Computed values

Task: estimate the r²SCAN-D4/SMD//B3LYP-D4 result for the cleavage of the Ge–H bond in the GeH₂(SiH₃)–H cluster model of SiGe by HF₂⁻ in aqueous solution (3 additional explicit water molecules, 1 M etchant, direct pathway without adduct formation) (remark: this method missed its lab check; ωB97M-V's barriers for Ge and SiGe are far above those from measured etch rates).
Answer: Gibbs free energy barrier at 25 °C (largest rise from the reactants or any preceding minimum) 117.2 kJ/mol and lg(k/s⁻¹) per bond from Eyring theory at 25 °C and c(etchant) = 1 mol/L -7.7

Q: What does r²SCAN with semicore states give for an O atom (bonded to 1 In and 2 Ga at 1.83 to 2.11 Å) in a-InGaO (In:Ga = 1:1) (pristine structure from quench run 4) (remark: such values missed their lab check; a learned potential made the glass)?
A: The ¹⁷O quadrupolar coupling constant C_Q is 2.88 MHz.

Task: estimate the r²SCAN on r²SCAN+rVV10 geometries result for a surface O atom (bonded to Si, and to Si of the adsorbate; 0.4 Å below the adsorbate-free surface's top heavy atom) beside the adsorbed product of the step O-H* + SiH2I2 → O-SiH2I* + HI on amorphous SiO₂ surface at a coverage of 4.1 OH per nm² (at a coverage of 0.69/nm²) (remark: one small patch, and a learned potential made the glass; the surface is metastable, as it has a lower form; the product may have lower forms).
Answer: O Bader charge (ground state) -1.63 e and Bader charge on O in the core-hole state, including the charge of the hole -0.91 e

Task: estimate the r²SCAN with HSE06 band edges result for interstitial Pt in B-Ta2O5 in C2/c (remark: not converged with the cell's size; a lower state may be missing; spin-orbit coupling matters here, and is left out; less sure for a partly filled d or f shell; an unsure finite-size correction; the carriers may be the host's own; a charge may not be stable; the host's gap is unsure).
Answer: transition level ε(5+/6+) measured from the VBM 0.35 eV and transition level ε(5+/6+) measured down from the CBM 4.39 eV

Q: What does PBEsol on HSE06 geometries give for a titanium-on-hafnium substitution in monoclinic HfO₂ (charge -1, spin 1/2, about C1 symmetry, nucleus: Hf with 7 O at 2.04 to 2.29 Å, 3.22 Å from the atom with the most spin) (remark: hardly checked against measurements for such a metal; the isotropic part lacks core polarization)?
A: The Hf-177 isotropic HFCC is 3.54 MHz and the axial part (A∥ − A_iso)/2 of the ¹⁷⁷Hf hyperfine tensor is 0.16 MHz.

Q: What does transition-state theory on HSE06-D3(BJ)//r²SCAN+rVV10 give for the reaction [C5H7O2]* + HfCl4 → Cl* + [C5H7O2]HfCl3 at a full inhibitor layer of acetylacetone (enol) (bound by Hacac + NH2* → C5H7O2* + NH3; 3.4 per nm²), less one molecule per cell, on amorphous Si₃N₄, surface groups: 4.3 NH₂/nm² + 4.3 NH/nm² (1.16 nm² supercell, gas pressure 10 Pa) (remark: not checked against measurements; an unconfirmed saddle; its edge-sharing tetrahedra may be unusually reactive; one patch of a glass that a learned potential made; the slab has a lower form; with estimated vibrations)?
A: The lg(k/s⁻¹) for the reaction starting from the adsorbed state, 250 °C is -7.6.

Task: estimate the optB88-vdW//r²SCAN+rVV10 result for the reaction O-H* + MoO2Cl2 → O-MoO2Cl* + HCl at a full inhibitor layer of butylamine (bound by BuNH2 + OH* → C4H10N* + H2O; 3.6 per nm²) on a-Al₂O₃ with a surface OH coverage of 7.2 per nm² (in-plane cell area 1.11 nm²) (remark: not checked against measurements; one patch of a glass that a learned potential made; the separated products may be too high; the slab has a lower form).
Answer: ΔE_rxn (separated reactants → separated products) -0.30 eV

Q: What does PBEsol + Boltzmann transport with a constant mean free path give for orthorhombic PdSiZr in No. 62 (after r2SCAN structural relaxation, unit cell with b < a < c) (remark: not checked against measurements)?
A: The relative resistivity change in a transverse magnetic field (orbital effect, averaged over three axes, B times mean free path of 100 T nm) is 4.3 %, the relative resistivity change in a transverse magnetic field (orbital effect, averaged over three axes, B times mean free path of 1000 T nm) is 130 %, the three-axis-averaged longitudinal orbital magnetoresistance at Bλ = 100 T·nm is 1.2 % and the three-axis-averaged longitudinal orbital magnetoresistance at Bλ = 1000 T·nm is 16 %.

Q: What does r²SCAN-D4//ωB97X-D3(BJ) give for the pre-reaction complex of the gas-phase protolysis SiH₃N(CH₃)₂ + HCl → SiH₃Cl + HN(CH₃)₂ (spin singlet) (remark: not checked against measurements)?
A: The relative enthalpy at 298 K (vs. separated reactants) is -41.3 kJ/mol.

Task: estimate the rev-vdW-DF2 with HSE06 band edges result for sulfur at a substitutional site in Ge (μi = μi(pure element) for every species) (remark: an unsure finite-size correction; not checked against measurements).
Answer: defect formation energy at mid-gap 1.09 eV and energetically most favorable charge state, Fermi level halfway between VBM and CBM 0.00 e

Task: estimate the HSE06 ΔSCF on r²SCAN+rVV10 geometries result for a Si atom (in C3H9Si; bonded to 3 C, and to O of the surface) of the adsorbed product of the step O-H* + SiMe3(NMe2) → O-SiMe3* + HNMe2 on hydroxylated wurtzite ZnO(0001), with 5.6 bridging OH per nm² (coverage 0.92 per nm²) (remark: not checked against measurements; the slab has an unscreened polarization field; the product may have lower forms).
Answer: Si 2p3/2 core-level shift (CLS) referenced to Si with one N and 3 C neighbors in the free SiMe3(NMe2) molecule -1.64 eV

Q: What does HSE06-D3(BJ)//r²SCAN+rVV10 with a ωB97M-V cluster correction give for the reaction GeH3* + H* → GeH2* + H2(g) (elimination from an adsorbed fragment; the group's H leaves with the other site's H, and its Ge atom bonds to that site) at two neighbouring rebonded atoms at a step's foot (Si-GeH3 and Si-H) on otherwise H-covered Si(001)-2×1 with rebonded SB steps (4.73 nm² cell) (remark: not checked against measurements)?
A: The energy barrier is 3.04 eV and the reverse barrier from the adsorbed products is 1.89 eV.

Task: estimate the optB88-vdW//r²SCAN+rVV10 result for the reaction HfCp(NMe2)3 → C11H22HfN3* + H* (by C-H scission; HfCp(NMe2)3 = (cyclopentadienyl)tris(dimethylamido)hafnium) at a full inhibitor layer of iodoethane (bound by EtI → C2H4* + I* + ½ H2; 2.7 per nm²), less one molecule per cell, on bare W(110) surface (in-plane cell area 1.48 nm²) (remark: not checked against measurements; an unconfirmed saddle; the inhibitors move aside, over an unknown barrier; the reference layer relaxed to a lower form).
Answer: ΔETS (vs. separated reactants) -0.43 eV, barrier height measured from the adsorbed state 0.77 eV and shift of the transition-state energy by the inhibitor, inhibited less uninhibited surface, each at its best site 2.09 eV

Task: estimate the PW6B95-D3(BJ)//ωB97X-D3(BJ) result for the gas-phase reaction Si(OCH3)3(CH2CH2CH3) + cyclo[OSiH2OSiH2] → Si(OCH3)2(CH2CH2CH3)(OSiH2OSiH2OCH3) (second reactant: a molecular model of a siloxane ring of two Si; surface modeled: silica) (remark: not checked against measurements).
Answer: enthalpy of the singlet transition state relative to the separated reactants at 298 K -12.0 kJ/mol

Task: estimate the RPBE-D3//r²SCAN+rVV10 result for C2H2 adsorbed on Si0.5Ge0.5(100)-(2×1), with one H on each dimer atom (coverage 0.82 per nm², reacted: 1 of its C on 1 Ge, 1 of its C on 1 Si, inserted into a surface bond, and in the surface 1 Ge-Si bond opened) (remark: not checked against measurements; one random arrangement of the alloy; other products may be lower).
Answer: energy of reactive adsorption from the gas phase, negative for exothermic adsorption -1.72 eV

Task: estimate the r²SCAN with a full core hole result for a random O atom in amorphous In-Ga-Zn oxide (In:Ga:Zn = 1:2:1) (defect-free) (remark: such values missed their lab check; a learned potential made the glass).
Answer: normalized first moment of the O K-edge XAS over 528–548 eV (1 eV broadening, energy axis aligned to the experimental ZnO peak, highest of 32 sites) 539.09 eV, site-to-site scatter of the normalized first moment of the O K-edge absorption spectrum (1σ, 32 sites) 0.29 eV, normalized first moment of the O K-edge XAS (528 to 548 eV, 1 eV broadening, aligned to the measured ZnO peak), averaged across the 3 sites with bonds to 2 Ga and 1 Zn 538.65 eV, normalized first moment of the O K-edge XAS (528 to 548 eV, 1 eV broadening, aligned to the measured ZnO peak), averaged across the 4 sites with bonds to 2 In and 1 Ga 538.47 eV, O K-edge XAS centroid (528–548 eV, 1 eV broadening, calibrated to the measured ZnO peak, averaged over the 4 O sites bonded to 2 In, 1 Ga and 1 Zn) 538.68 eV and normalized first moment of the O K-edge XAS (528 to 548 eV, 1 eV broadening, aligned to the measured ZnO peak), averaged across the 5 sites with bonds to 1 In and 2 Ga 538.47 eV

Q: What does optB88-vdW//rev-vdW-DF2 give for the reaction CH3CCH2N(CH3)CH3* → CH3CCHN(CH3)CH3* + H* on Al/Ni-terminated NiAl(110) (remark: the same calculation in rev-vdW-DF2 missed its lab check)?
A: The energy barrier for the surface reaction from the adsorbed initial state is 0.65 eV.

Q: What does r2SCAN meta-GGA give for the Σ37 (743)[-111] symmetric tilt grain boundary in bcc Ta (remark: not checked against measurements; the work of separation may be too high; may not be converged; may depend on the cell's size)?
A: The work of separation of the interface is 4.98 J/m².

Q: What does r2SCAN meta-GGA give for the Σ19 (32-50)[0001] symmetric tilt grain boundary in hcp Zr (remark: not checked against measurements)?
A: The energy per unit area to cleave the defect-free crystal along the boundary planes is 3.58 J/m².

Task: estimate the RPBE result for one layer of pseudomorphic Cu on Ru(0001) (remark: the added element's arrangement is assumed).
Answer: work function Φ 4.4 eV

Task: estimate the ωB97M-V/C-PCM//B3LYP-D4 result for the aqueous cleavage of the Ge-H bond of GeH(GeH3)(OH)-H (a cluster model of germanium) by HF (3 further explicit waters, etchant at 1 mol/L, direct path with no adduct) (remark: this method missed its lab check; ωB97M-V's barriers for Ge and SiGe are far above those from measured etch rates).
Answer: Gibbs free energy barrier at 25 °C (largest rise from the reactants or any preceding minimum) 126.0 kJ/mol and lg(k/s⁻¹) per bond from Eyring theory at 25 °C and c(etchant) = 1 mol/L -9.3

Q: What does HSE06 ΔSCF on r²SCAN geometries give for the nitrogen-oxygen pair (N_{C}–Oᵢ) in 4H-CSi (4H polytype, charge +1, on the C site with 4 Si at 1.88 to 1.90 Å, atom: N with 4 Si at 1.82 to 2.03 Å and 1 O at 2.25 Å, part of the defect) (remark: such values missed their lab check)?
A: The N 1s core-level binding energy shift relative to substitutional N on the C site in charge state +1 is -0.33 eV.

Task: estimate the a mean-field microkinetic model on optB88-vdW//rev-vdW-DF2 (worse than guessing on published processes) result for rhodium thermal ALD on the Rh(111) surface by alternating RhF₆ and H₂ pulses (doses: 10 Pa for 2 s then 100 Pa for 10 s, with 5 s purges) (remark: this model missed its lab check; saturation is unsure, as dense layers rebuild the surface; no growth of Rh; that may be false, as this functional puts deposition too far uphill; the outcome rests on a by-product's vapour pressure, which is very unsure; a gap in growth may be false, as a full layer can jam in the model).
Answer: net Rh atom uptake per ALD cycle at 200 °C 0.059 atoms/nm²

Q: What does HSE06 hybrid DFT give for an O vacancy with 2 La in place of 2 Hf beside it near the interface of monoclinic HfO2(001) on amorphous SiO2 (0.7 Å into the monoclinic HfO2 from interface 1) (remark: one site in one model)?
A: The spin-only total magnetic moment of the supercell, charge state 0 is 0.00 μB.